At the transition-state theory on rev-vdW-DF2//r²SCAN+rVV10 level, the etch step (*Si)2GeCl2 + HCl(g) → (*Si)GeCl3 + *SiH (HCl breaking the Ge-Si back bond; once the site has reacted with 1 Cl2; Ge in place of the reacting Si atom) on Si(100) 2×1 with both atoms of every dimer bearing one Cl (in-plane supercell area: 1.18 nm2) (remark: r2SCAN+rVV10 missed its lab check on barriers; a lower path may exist; includes the strain of a crowded layer) shows a log10 of the rate of crossing the barrier in s⁻¹ (from the gas at 1 Torr, per free site, 25 °C) of -19.0, a log10 of the rate of crossing the barrier in s⁻¹ (from the gas at 1 Torr, per free site, 250 °C) of -9.8, a log10 of the rate of crossing the barrier in s⁻¹ (from the gas at 1 Torr, per free site, 600 °C) of -4.8, a log10 of the rate constant of crossing the barrier in s⁻¹ (from the adsorbed state, 25 °C) of -14.4, a log10 of the rate constant of crossing the barrier in s⁻¹ (from the adsorbed state, 250 °C) of -3.5 and a log10 of the rate constant of crossing the barrier in s⁻¹ (from the adsorbed state, 600 °C) of 2.2.